Calculated properties

thermal atomic layer deposition of molybdenum on Mo(321) from Mo(ethylbenzene)2 with HCOOH as the co-reactant (doses: 10 Pa for 2 s then 100 Pa for 10 s, with 5 s purges, PhEt: ethylbenzene) was studied in a mean-field microkinetic model on rev-vdW-DF2 (worse than guessing on published processes) (remark: this model missed its lab check; every site acts as a step edge in the model; the precursor already loosens a ligand as it lands; the model has no sink for the precursor's carbon, so any that stays limits growth; no sign that the precursor is stable; saturation is unsure, as dense layers rebuild the surface; rests on which adsorbates are assumed to crowd each other; the precursor may go on decomposing, so the real window may end far lower; the film may be impure; by-products leave only because the model's crowding weakens their binding), where its highest temperature of the ALD window, scanned from 50 to 400 °C equals 400 °C.